Calculations on tetragonal Ge5 Si1 Sn2 (space group I-42m, #121) with LDA yield a volume per atom of 24.1 Å³ per atom.
With WC, we obtain for monoclinic Al1 Cr2 Hf1 N4 (space group P2/m, #10) a magnetic moment per atom of 0.63 Bohr magnetons per atom.
Calculations on Cs2Te (space group P63/mmc) with GGA-PBEsol yield a formation enthalpy of -1.00 eV atom⁻¹. Measurements on Cs2Te (Pnma) find a formation enthalpy of -361.42 kJ/mol (solution calorimetry).
With SevenNet-l3i5 (machine-learned potential), we obtain for rhombohedral C1 Cr1 N1 Ta1 (space group R3m, #160) a volume per atom of 10.1 Å³ per atom.